Relaxed structures from a DFT study of interstitial O near the interface of Al2O3 on 4H-SiC(0001)

They can include metastable forms and reference structures, such as a clean host or a free molecule. Learned potentials proposed many of the starting structures, and made any amorphous part.

A periodic cell (Al50C75H4O82Si75, charge +2), relaxed in r2SCAN:
286
Lattice="11.0974 0 0 -0.4268 11.0892 0 0.2194 0.2714 24.2736" pbc="T T T"
C 8.181 0.786 0.112
C 5.592 9.619 0.146
C 10.329 3.067 0.218
C 7.316 3.733 0.205
C 4.284 4.42 0.165
C 6.492 6.642 0.19
C 0.454 8.194 0.194
C 8.711 8.909 0.202
C 0.071 0.083 0.275
C 5.177 1.508 0.313
C 3.435 7.502 0.26
C 2.592 10.471 0.263
C 2.22 2.324 0.371
C 1.296 5.221 0.37
C 9.464 5.966 0.421
Si 4.744 6.167 0.706
Si 6.938 8.4 0.679
Si 6.489 0.256 0.778
Si 8.609 2.509 0.777
Si 5.613 3.259 0.832
Si 1.709 7 0.85
Si 3.921 9.206 0.85
Si 9.014 10.679 0.822
Si 0.465 1.831 0.871
Si 7.733 5.434 0.878
Si 0.881 9.885 0.862
Si 3.495 1.062 0.975
Si 2.641 4.042 0.99
Si 10.708 4.724 1.041
Si 9.931 7.687 0.957
C 6.992 8.452 2.59
C 6.471 0.287 2.72
C 8.6 2.512 2.721
C 4.748 6.223 2.69
C 9.05 10.668 2.731
C 3.482 1.04 2.829
C 0.502 1.796 2.774
C 5.603 3.265 2.753
C 2.627 4.017 2.846
C 7.732 5.462 2.782
C 1.76 6.954 2.774
C 9.905 7.699 2.82
C 3.91 9.184 2.76
C 0.932 9.914 2.767
C 10.719 4.729 2.879
Si 5.275 7.96 3.024
Si 7.348 10.176 3.321
Si 1.759 0.548 3.412
Si 9.879 1.303 3.379
Si 6.893 2.022 3.358
Si 3.914 2.775 3.432
Si 8.997 4.222 3.424
Si 6.02 4.99 3.383
Si 3.047 5.75 3.405
Si 0.068 6.461 3.448
Si 8.196 7.189 3.353
Si 2.191 8.672 3.397
Si 10.314 9.434 3.397
Si 4.351 10.892 3.409
Si 0.912 3.502 3.453
O 5.703 8.088 4.748
C 7.341 10.19 5.247
C 1.749 0.546 5.309
C 9.867 1.307 5.287
C 6.868 2.013 5.275
C 3.89 2.759 5.324
C 0.889 3.494 5.334
C 8.985 4.236 5.315
C 5.996 4.998 5.301
C 2.985 5.698 5.313
C 0.052 6.448 5.33
C 8.203 7.188 5.268
C 2.125 8.666 5.308
C 10.287 9.431 5.295
C 4.313 10.87 5.315
C 4.751 7.814 5.655
Si 6.448 0.293 5.925
Si 3.449 1.041 5.946
Si 0.468 1.774 5.948
Si 8.565 2.514 5.933
Si 5.6 3.241 5.937
Si 7.718 5.473 5.934
Si 9.9 7.694 5.928
Si 7.136 8.507 5.908
Si 0.867 9.931 5.949
Si 9.035 10.69 5.918
Si 2.584 3.957 5.962
Si 10.699 4.723 5.953
Si 1.729 6.938 5.97
Si 4.65 6.023 6.076
Si 3.71 9.277 6.076
C 6.795 8.41 7.741
C 6.425 0.283 7.801
C 3.439 1.033 7.828
C 0.456 1.764 7.829
C 8.55 2.51 7.819
C 5.588 3.254 7.823
C 2.588 3.981 7.843
C 10.694 4.724 7.831
C 7.711 5.477 7.807
C 1.731 6.937 7.846
C 9.842 7.696 7.8
C 0.877 9.9 7.83
C 8.982 10.654 7.798
C 4.696 6.168 7.914
C 3.817 9.184 7.92
Si 5.153 1.526 8.45
Si 8.569 8.931 8.437
Si 8.117 0.785 8.454
Si 2.161 2.261 8.478
Si 10.259 2.991 8.455
Si 7.29 3.763 8.477
Si 4.289 4.438 8.515
Si 1.301 5.206 8.487
Si 9.417 5.973 8.456
Si 6.429 6.675 8.47
Si 3.414 7.429 8.523
Si 0.447 8.171 8.476
Si 5.555 9.668 8.473
Si 2.551 10.431 8.525
Si 10.694 11.128 8.459
C 8.091 0.776 10.34
C 5.15 1.537 10.314
C 10.245 2.977 10.33
C 9.428 5.992 10.318
C 6.436 6.699 10.343
C 8.534 8.929 10.302
C 10.697 11.106 10.334
C 2.169 2.268 10.38
C 7.293 3.79 10.385
C 4.297 4.463 10.387
C 1.302 5.193 10.383
C 3.422 7.428 10.397
C 0.453 8.154 10.358
C 5.559 9.641 10.361
C 2.571 10.421 10.403
Si 0.444 1.752 10.928
Si 8.528 2.498 10.921
Si 8.964 10.653 10.926
Si 6.381 0.282 10.994
Si 3.462 1.059 10.996
Si 5.599 3.247 10.967
Si 2.588 3.987 10.993
Si 10.66 4.718 10.959
Si 4.739 6.204 10.983
Si 1.714 6.906 11.005
Si 9.826 7.709 10.97
Si 6.841 8.415 11.008
Si 3.849 9.157 10.99
Si 0.87 9.871 10.987
Si 7.759 5.536 11.05
H 0.475 1.702 12.399
O 10.548 4.675 12.538
H 4.736 6.185 12.471
O 6.16 0.314 12.615
O 8.41 2.437 12.573
O 5.583 3.177 12.628
O 9.713 7.901 12.611
O 6.883 8.296 12.601
O 3.75 9.244 12.632
O 0.856 9.659 12.62
O 9.046 10.731 12.553
O 3.614 1.143 12.661
O 2.735 4.002 12.663
O 7.962 5.721 12.67
O 1.796 6.86 12.659
Al 4.243 10.813 13.505
Al 3.96 2.872 13.617
Al 8.085 7.439 13.573
Al 9.351 4.111 13.696
Al 1.977 8.471 13.719
Al 10.17 9.426 13.716
Al 9.56 1.045 13.768
Al 6.891 2.374 13.786
Al 2.541 5.423 13.964
O 10.323 2.624 14.136
O 10.504 11.129 14.393
O 7.953 1.031 14.611
O 7.733 3.78 14.603
O 8.683 8.921 14.619
O 2.698 10.155 14.605
O 5.132 1.931 14.654
O 3.922 4.391 14.745
O 2.871 7.09 14.739
O 2.06 1.746 14.846
O 0.443 8.71 14.791
Al 1.115 11.118 14.878
O 1.246 4.577 14.973
Al 0.701 2.835 15.06
O 9.752 5.249 15.062
O 5.156 10.44 15.136
O 7.603 6.831 15.243
Al 7.921 5.15 15.748
Al 6.684 11.171 15.78
Al 0.121 5.516 15.998
Al 3.827 9.615 16.075
Al 8.142 8.388 16.227
Al 4.75 1.389 16.275
Al 4.448 4.411 16.428
Al 2.849 7.171 16.501
O 10.962 2.401 16.628
Al 0.377 8.614 16.617
O 0.599 10.711 16.604
O 0.989 6.889 16.668
O 6.242 4.395 16.757
O 4.534 8.006 16.823
O 2.314 8.894 16.848
O 6.411 1.378 16.902
O 7.372 10.015 16.901
O 3.479 11.126 17.029
O 4.065 2.791 17.145
O 9.703 8.454 17.152
O 8.883 5.073 17.327
O 3.264 5.545 17.272
Al 0.237 0.963 17.568
O 0.337 4.71 17.645
Al 6.86 2.952 17.686
O 7.298 7.448 17.718
Al 10.035 3.577 17.751
Al 1.921 10.46 17.852
O 8.536 2.622 18.084
Al 5.635 7.781 18.196
O 1.851 1.121 18.376
Al 1.874 5.189 18.402
Al 8.663 6.497 18.362
O 9.661 11.219 18.537
Al 3.283 2.139 18.584
O 0.585 9.084 18.599
Al 7.122 10.316 18.68
O 5.545 9.485 18.88
Al 9.904 9.101 18.968
O 10.641 2.607 19.223
O 2.385 3.581 19.202
Al 9.157 1.461 19.394
O 6.179 3.459 19.35
O 9.839 7.259 19.429
O 2.693 10.012 19.351
O 4.606 1.2 19.469
O 5.368 6.453 19.499
O 7.372 0.813 19.564
O 8.186 9.302 19.605
Al 4.309 10.484 19.645
O 1.696 6.45 19.677
O 8.149 5.527 19.773
Al 1.786 8.425 19.812
Al 6.49 5.114 19.923
Al 1.022 2.842 20.096
Al 5.941 2.04 20.437
O 3.388 8.132 20.591
Al 9.449 6.295 20.918
O 10.225 9.715 20.915
O 1.536 1.373 21.028
Al 4.432 6.885 21.024
O 9.635 1.165 21.2
O 0.688 4.18 21.182
Al 1.518 5.812 21.413
Al 8.543 9.193 21.383
O 4.524 10.338 21.414
Al 11.178 0.267 21.472
O 1.379 9.102 21.506
O 4.44 2.557 21.6
O 3.431 5.475 21.598
O -0.057 6.84 21.74
O 8.307 7.41 21.727
O 7.215 2.337 21.791
O 6.452 5.14 21.77
O 5.729 7.875 21.838
O 9.259 4.693 22.02
Al 3.042 9.336 22.006
O 7.295 10.354 21.969
Al 2.999 1.443 22.107
Al 8.273 0.944 22.36
Al 5.766 9.601 22.441
Al 7.667 3.955 22.502
Al 6.893 6.779 22.529
Al 0.025 8.517 22.503
Al 3.953 4.061 22.592
Al 10.855 4.194 22.72
O 2.78 10.963 23.026
O 0.434 0.386 23.129
O 3.518 8.054 23.116
O 9.428 9.181 23.085
O 2.623 2.813 23.176
O 1.24 5.246 23.22
H 5.364 1.778 23.492
H 9.736 6.276 23.606

A periodic cell (Al50C75H4O82Si75, charge +1, net moment 1 μB), relaxed in r2SCAN:
286
Lattice="11.0974 0 0 -0.4268 11.0892 0 0.2194 0.2714 24.2736" pbc="T T T"
C 8.184 0.787 0.113
C 5.594 9.621 0.141
C 10.331 3.068 0.221
C 7.317 3.733 0.207
C 4.285 4.421 0.166
C 6.494 6.642 0.189
C 0.46 8.191 0.202
C 8.72 8.91 0.188
C 0.075 0.085 0.276
C 5.179 1.508 0.312
C 3.438 7.501 0.259
C 2.595 10.47 0.265
C 2.221 2.324 0.375
C 1.299 5.221 0.376
C 9.466 5.966 0.422
Si 4.747 6.168 0.717
Si 6.949 8.403 0.673
Si 6.49 0.256 0.782
Si 8.61 2.51 0.784
Si 5.613 3.259 0.838
Si 9.018 10.678 0.824
Si 0.466 1.831 0.88
Si 7.734 5.436 0.884
Si 1.716 6.999 0.865
Si 3.926 9.205 0.856
Si 0.884 9.886 0.87
Si 3.498 1.061 0.979
Si 2.643 4.042 0.999
Si 10.71 4.726 1.048
Si 9.933 7.687 0.963
C 7.008 8.457 2.562
C 6.472 0.287 2.717
C 8.601 2.512 2.723
C 4.751 6.224 2.688
C 9.053 10.669 2.729
C 3.482 1.039 2.829
C 0.502 1.797 2.777
C 5.603 3.265 2.753
C 2.628 4.018 2.849
C 7.734 5.463 2.782
C 1.764 6.954 2.782
C 9.91 7.699 2.822
C 3.914 9.183 2.758
C 0.934 9.913 2.769
C 10.72 4.73 2.883
Si 5.292 7.964 3.037
Si 7.349 10.173 3.324
Si 1.76 0.547 3.418
Si 9.879 1.302 3.385
Si 6.892 2.021 3.362
Si 3.914 2.775 3.438
Si 8.997 4.223 3.429
Si 6.02 4.992 3.389
Si 3.054 5.751 3.424
Si 8.197 7.193 3.358
Si 2.196 8.674 3.416
Si 10.314 9.435 3.405
Si 4.352 10.889 3.414
Si 0.913 3.502 3.462
Si 0.071 6.463 3.457
O 5.762 8.097 4.68
C 7.335 10.185 5.25
C 1.744 0.544 5.312
C 9.862 1.302 5.29
C 6.864 2.013 5.276
C 3.886 2.758 5.326
C 0.884 3.486 5.339
C 8.984 4.235 5.317
C 5.994 4.998 5.301
C 2.987 5.683 5.325
C 0.051 6.449 5.335
C 8.2 7.191 5.272
C 2.115 8.68 5.317
C 10.277 9.434 5.299
C 4.31 10.871 5.314
C 4.806 7.831 5.653
Si 6.445 0.288 5.92
Si 3.449 1.036 5.944
Si 0.462 1.771 5.947
Si 8.563 2.512 5.932
Si 5.596 3.248 5.935
Si 7.714 5.478 5.93
Si 9.89 7.695 5.931
Si 7.067 8.488 5.888
Si 0.863 9.92 5.946
Si 9.02 10.682 5.919
Si 2.579 3.964 5.958
Si 10.699 4.724 5.953
Si 1.736 6.941 5.965
Si 4.648 6.063 6.059
Si 3.729 9.244 6.056
C 6.423 0.281 7.801
C 3.438 1.032 7.828
C 0.454 1.763 7.83
C 8.549 2.509 7.82
C 5.587 3.253 7.823
C 2.587 3.979 7.844
C 10.694 4.724 7.833
C 7.711 5.478 7.807
C 1.731 6.936 7.846
C 9.844 7.697 7.805
C 6.821 8.416 7.755
C 0.875 9.9 7.832
C 8.981 10.653 7.802
C 4.696 6.164 7.908
C 3.817 9.185 7.91
Si 5.153 1.524 8.444
Si 8.56 8.926 8.438
Si 8.116 0.781 8.45
Si 2.161 2.26 8.473
Si 10.259 2.991 8.451
Si 7.289 3.765 8.47
Si 4.29 4.447 8.508
Si 1.303 5.207 8.482
Si 9.417 5.976 8.454
Si 6.426 6.682 8.464
Si 3.421 7.43 8.511
Si 0.449 8.17 8.472
Si 5.556 9.658 8.466
Si 2.557 10.423 8.517
Si 10.692 11.125 8.456
C 8.092 0.774 10.341
C 5.151 1.536 10.313
C 10.245 2.978 10.33
C 9.43 5.992 10.32
C 6.439 6.697 10.346
C 8.539 8.928 10.311
C 10.696 11.106 10.334
C 2.169 2.267 10.38
C 7.295 3.789 10.383
C 4.298 4.46 10.386
C 1.304 5.193 10.383
C 3.425 7.428 10.394
C 0.456 8.155 10.361
C 5.56 9.64 10.365
C 2.572 10.422 10.404
Si 0.444 1.751 10.924
Si 8.528 2.496 10.915
Si 8.966 10.649 10.923
Si 6.381 0.279 10.991
Si 3.462 1.059 10.992
Si 5.599 3.248 10.958
Si 2.591 3.986 10.987
Si 10.663 4.719 10.956
Si 7.761 5.535 11.047
Si 4.74 6.203 10.977
Si 1.718 6.907 10.999
Si 9.828 7.712 10.97
Si 6.844 8.414 11.007
Si 3.85 9.155 10.984
Si 0.872 9.873 10.982
H 0.471 1.703 12.397
O 10.557 4.672 12.537
H 4.73 6.182 12.467
O 6.16 0.318 12.616
O 8.412 2.439 12.572
O 5.591 3.18 12.623
O 9.718 7.897 12.617
O 6.886 8.289 12.604
O 3.742 9.243 12.633
O 0.854 9.667 12.621
O 9.048 10.731 12.554
O 3.616 1.149 12.663
O 2.738 4.003 12.662
O 7.973 5.709 12.673
O 1.799 6.859 12.658
Al 4.239 10.815 13.496
Al 3.978 2.886 13.601
Al 8.091 7.436 13.569
Al 9.345 4.117 13.683
Al 1.982 8.475 13.707
Al 10.165 9.43 13.708
Al 9.557 1.049 13.76
Al 6.894 2.374 13.779
Al 2.54 5.427 13.952
O 10.316 2.629 14.138
O 10.492 11.13 14.402
O 7.953 1.033 14.611
O 7.732 3.779 14.606
O 8.684 8.92 14.621
O 2.699 10.155 14.608
O 5.135 1.944 14.655
O 3.925 4.398 14.742
O 2.871 7.092 14.738
O 0.448 8.722 14.79
O 2.045 1.73 14.862
Al 1.105 11.104 14.874
O 1.249 4.575 14.972
Al 0.697 2.832 15.057
O 9.752 5.248 15.059
O 5.151 10.449 15.137
O 7.604 6.83 15.243
Al 7.927 5.15 15.745
Al 6.682 11.174 15.779
Al 0.123 5.514 15.992
Al 3.823 9.618 16.072
Al 8.141 8.389 16.226
Al 4.746 1.388 16.269
Al 4.445 4.41 16.424
Al 2.847 7.171 16.497
O 10.956 2.405 16.63
Al 0.374 8.616 16.614
O 0.593 10.701 16.606
O 0.986 6.891 16.661
O 6.238 4.396 16.76
O 4.534 8.008 16.822
O 6.406 1.379 16.903
O 2.314 8.893 16.85
O 7.368 10.016 16.899
O 3.476 11.127 17.031
O 4.06 2.791 17.143
O 9.7 8.453 17.155
O 8.884 5.078 17.327
O 3.261 5.545 17.272
Al 0.232 0.96 17.557
O 0.337 4.713 17.644
Al 6.854 2.953 17.688
O 7.295 7.449 17.717
Al 10.032 3.581 17.752
Al 1.918 10.458 17.853
O 8.531 2.628 18.084
Al 5.633 7.783 18.198
O 1.845 1.12 18.371
Al 1.873 5.189 18.403
Al 8.663 6.504 18.361
O 9.653 11.227 18.527
Al 3.278 2.136 18.581
O 0.586 9.081 18.599
Al 7.121 10.318 18.679
O 5.542 9.488 18.878
Al 9.905 9.106 18.974
O 10.634 2.619 19.229
O 2.381 3.579 19.2
Al 9.153 1.466 19.395
O 6.174 3.462 19.353
O 9.84 7.261 19.432
O 2.688 10.016 19.354
O 4.603 1.201 19.468
O 5.365 6.456 19.502
O 7.37 0.815 19.561
O 8.182 9.299 19.602
Al 4.307 10.485 19.647
O 1.696 6.448 19.679
O 8.147 5.532 19.771
Al 1.783 8.425 19.816
Al 6.489 5.118 19.925
Al 1.017 2.845 20.099
Al 5.933 2.045 20.443
O 3.387 8.134 20.589
Al 9.448 6.296 20.921
O 10.224 9.733 20.887
O 1.535 1.375 21.023
Al 4.431 6.889 21.034
O 9.633 1.171 21.2
O 0.689 4.18 21.186
Al 1.521 5.809 21.419
Al 8.553 9.197 21.381
O 4.526 10.336 21.413
Al 11.175 0.27 21.475
O 1.376 9.098 21.51
O 4.435 2.556 21.601
O 3.433 5.472 21.596
O -0.054 6.839 21.74
O 8.309 7.414 21.728
O 7.214 2.34 21.79
O 6.455 5.144 21.769
O 5.733 7.879 21.835
O 9.261 4.695 22.019
Al 3.042 9.336 22.012
O 7.301 10.356 21.965
Al 2.991 1.444 22.113
Al 8.274 0.948 22.366
Al 5.772 9.605 22.443
Al 7.667 3.957 22.508
Al 6.895 6.782 22.534
Al 0.04 8.502 22.526
Al 3.95 4.061 22.601
Al 10.856 4.198 22.728
O 2.778 10.961 23.023
O 0.442 0.402 23.128
O 3.514 8.042 23.11
O 9.451 9.188 23.071
O 2.619 2.815 23.177
O 1.244 5.25 23.222
H 5.365 1.779 23.492
H 9.734 6.277 23.607

A periodic cell (Al50C75H4O82Si75, charge -1, net moment 1 μB), relaxed in r2SCAN:
286
Lattice="11.0974 0 0 -0.4268 11.0892 0 0.2194 0.2714 24.2736" pbc="T T T"
C 8.172 0.781 0.116
C 4.267 4.395 0.132
C 5.583 9.635 0.093
C 10.313 3.059 0.226
C 7.302 3.721 0.215
C 6.486 6.622 0.164
C 3.406 7.466 0.178
C 0.442 8.17 0.225
C 8.707 8.896 0.157
C 2.581 10.443 0.234
C 0.056 0.076 0.278
C 5.163 1.494 0.305
C 2.2 2.306 0.372
C 1.284 5.203 0.38
C 9.45 5.954 0.429
Si 4.73 6.162 0.69
Si 6.912 8.389 0.652
Si 6.473 0.24 0.779
Si 8.592 2.5 0.796
Si 5.592 3.245 0.834
Si 3.929 9.16 0.811
Si 8.996 10.659 0.832
Si 0.447 1.819 0.89
Si 7.712 5.433 0.889
Si 1.708 6.981 0.866
Si 0.871 9.875 0.871
Si 3.483 1.036 0.965
Si 2.635 4.025 0.995
Si 9.901 7.678 0.981
Si 10.694 4.717 1.058
C 7.029 8.458 2.503
C 4.708 6.148 2.607
C 6.458 0.263 2.716
C 8.586 2.506 2.731
C 5.593 3.246 2.746
C 3.841 9.208 2.681
C 9.023 10.659 2.739
C 3.463 1.035 2.815
C 0.483 1.788 2.785
C 2.606 4.004 2.845
C 7.711 5.465 2.788
C 1.754 6.946 2.776
C 9.882 7.687 2.837
Si 5.225 7.935 2.806
C 0.902 9.906 2.767
C 10.704 4.724 2.889
Si 7.316 10.114 3.343
Si 1.75 0.535 3.411
Si 9.858 1.285 3.389
Si 6.876 2 3.359
Si 3.903 2.767 3.424
Si 8.975 4.226 3.434
Si 5.989 4.99 3.375
Si 3.061 5.741 3.403
Si 8.138 7.218 3.384
Si 2.195 8.679 3.395
Si 10.288 9.425 3.407
Si 4.327 10.864 3.391
Si 0.901 3.494 3.459
Si 0.057 6.465 3.455
O 5.662 8.017 4.374
C 1.748 0.538 5.308
C 9.855 1.282 5.299
C 6.866 2.007 5.279
C 3.89 2.755 5.318
C 0.898 3.492 5.341
C 8.989 4.234 5.326
C 5.997 4.993 5.295
C 3.04 5.72 5.315
C 0.049 6.46 5.341
C 8.139 7.212 5.311
C 2.179 8.676 5.308
C 10.287 9.425 5.307
C 7.296 10.123 5.285
C 4.313 10.87 5.299
C 5.139 7.921 5.683
Si 6.449 0.271 5.912
Si 3.461 1.025 5.925
Si 0.467 1.765 5.937
Si 8.565 2.506 5.928
Si 5.6 3.254 5.92
Si 2.609 3.99 5.939
Si 10.706 4.729 5.947
Si 7.71 5.486 5.927
Si 1.76 6.95 5.948
Si 9.853 7.698 5.935
Si 0.896 9.903 5.933
Si 8.996 10.642 5.923
Si 4.717 6.16 6.038
Si 6.893 8.432 6.045
Si 3.843 9.192 6.022
C 6.44 0.278 7.813
C 3.459 1.031 7.821
C 0.474 1.766 7.828
C 8.564 2.508 7.825
C 5.603 3.256 7.821
C 2.612 3.99 7.835
C 10.712 4.728 7.837
C 7.727 5.482 7.823
C 1.76 6.941 7.844
C 9.866 7.701 7.825
C 0.905 9.897 7.83
C 9.005 10.649 7.821
C 4.736 6.188 7.909
C 6.91 8.436 7.921
C 3.868 9.177 7.903
Si 5.174 1.525 8.437
Si 10.277 2.993 8.445
Si 10.717 11.125 8.446
Si 8.135 0.777 8.45
Si 2.186 2.266 8.454
Si 7.305 3.768 8.465
Si 4.318 4.467 8.489
Si 1.327 5.214 8.469
Si 9.435 5.981 8.458
Si 6.463 6.698 8.509
Si 3.456 7.437 8.504
Si 0.474 8.168 8.466
Si 8.598 8.929 8.498
Si 5.6 9.654 8.508
Si 2.595 10.413 8.495
C 5.171 1.541 10.316
C 10.264 2.981 10.331
C 9.453 5.996 10.335
C 10.722 11.113 10.335
C 8.113 0.773 10.353
C 2.19 2.274 10.37
C 7.314 3.788 10.387
C 4.319 4.468 10.38
C 1.327 5.2 10.378
C 6.465 6.689 10.398
C 3.451 7.434 10.402
C 0.483 8.157 10.368
C 8.586 8.935 10.372
C 5.582 9.648 10.416
C 2.598 10.423 10.398
Si 0.468 1.757 10.916
Si 8.547 2.496 10.91
Si 5.615 3.254 10.95
Si 8.996 10.655 10.937
Si 6.4 0.291 11.008
Si 3.48 1.064 10.979
Si 2.613 3.993 10.973
Si 10.69 4.722 10.954
Si 4.757 6.203 10.99
Si 1.745 6.911 10.994
Si 9.862 7.714 10.995
Si 6.877 8.415 11.038
Si 3.869 9.161 10.997
Si 0.896 9.88 10.976
Si 7.79 5.525 11.061
H 0.499 1.713 12.391
O 10.597 4.674 12.539
H 4.714 6.169 12.483
O 6.175 0.359 12.641
O 8.418 2.446 12.572
O 5.6 3.193 12.623
O 6.915 8.271 12.638
O 0.869 9.682 12.623
O 9.068 10.747 12.571
O 3.622 1.161 12.657
O 2.751 4.013 12.656
O 8.034 5.668 12.699
O 1.817 6.865 12.661
O 9.757 7.883 12.652
O 3.739 9.259 12.652
Al 4.239 10.845 13.503
Al 3.988 2.905 13.588
Al 8.133 7.431 13.588
Al 9.332 4.156 13.654
Al 1.998 8.5 13.701
Al 10.173 9.451 13.714
Al 9.563 1.074 13.762
Al 6.899 2.371 13.767
Al 2.543 5.449 13.937
O 10.311 2.657 14.129
O 10.492 11.153 14.415
O 7.96 1.043 14.62
O 7.728 3.78 14.612
O 8.702 8.923 14.636
O 2.703 10.181 14.621
O 5.121 1.949 14.655
O 3.927 4.416 14.741
O 2.876 7.113 14.743
O 0.462 8.758 14.798
O 2.037 1.744 14.868
Al 1.102 11.116 14.884
Al 0.691 2.852 15.044
O 1.254 4.594 14.967
O 9.752 5.266 15.051
O 5.151 10.463 15.146
O 7.607 6.835 15.249
Al 7.926 5.153 15.745
Al 6.679 11.193 15.785
Al 0.123 5.528 15.987
Al 3.823 9.632 16.083
Al 8.129 8.399 16.233
Al 4.736 1.403 16.272
Al 4.437 4.427 16.425
Al 2.841 7.188 16.502
O 10.941 2.43 16.614
Al 0.365 8.634 16.623
O 0.583 10.721 16.614
O 0.979 6.91 16.651
O 6.228 4.409 16.765
O 4.527 8.015 16.831
O 6.398 1.4 16.9
O 2.314 8.911 16.863
O 7.357 10.025 16.897
O 3.47 11.142 17.038
O 4.051 2.807 17.144
O 9.687 8.46 17.158
O 8.888 5.101 17.321
O 3.249 5.558 17.274
Al 0.215 0.992 17.558
O 0.336 4.728 17.638
Al 6.836 2.968 17.703
Al 10.024 3.601 17.744
O 7.271 7.457 17.717
Al 1.904 10.482 17.858
O 8.517 2.662 18.09
Al 5.611 7.79 18.227
O 1.835 1.15 18.355
Al 1.866 5.199 18.413
Al 8.646 6.521 18.365
O 9.618 11.251 18.494
Al 3.272 2.152 18.587
O 0.573 9.081 18.581
Al 7.108 10.329 18.679
O 5.52 9.511 18.865
Al 9.892 9.126 18.978
O 10.636 2.617 19.198
O 2.37 3.591 19.203
Al 9.134 1.481 19.39
O 6.147 3.476 19.358
O 9.83 7.265 19.434
O 2.639 10.071 19.383
O 7.362 0.829 19.541
O 4.599 1.21 19.453
O 5.341 6.475 19.529
O 8.159 9.289 19.584
O 1.67 6.453 19.686
Al 4.28 10.49 19.651
O 8.124 5.538 19.759
Al 1.757 8.425 19.81
Al 6.462 5.137 19.941
Al 1.001 2.851 20.097
Al 5.902 2.061 20.457
O 3.393 8.165 20.515
O 10.201 9.798 20.808
Al 9.429 6.293 20.925
O 1.505 1.378 21.005
Al 4.385 6.922 21.097
O 9.612 1.215 21.191
O 0.657 4.179 21.181
Al 1.501 5.799 21.432
Al 8.569 9.206 21.371
O 4.52 10.341 21.406
Al 11.143 0.291 21.477
O 1.341 9.047 21.502
O 4.395 2.549 21.584
O 3.402 5.459 21.577
O 11.02 6.816 21.747
O 8.296 7.426 21.707
O 7.187 2.348 21.787
O 6.443 5.152 21.766
O 5.725 7.902 21.837
O 7.319 10.373 21.932
O 9.239 4.692 22.01
Al 3.016 9.339 21.988
Al 2.949 1.438 22.109
Al 8.262 0.964 22.379
Al 5.789 9.635 22.427
Al 7.642 3.967 22.526
Al 6.889 6.795 22.532
Al 3.913 4.047 22.601
Al 0.058 8.443 22.585
Al 10.831 4.192 22.739
O 3.429 7.948 23.007
O 9.485 9.185 23.034
O 2.716 10.947 22.973
O 0.402 0.434 23.126
O 2.574 2.805 23.164
O 1.226 5.238 23.22
H 5.351 1.758 23.485
H 9.715 6.268 23.614
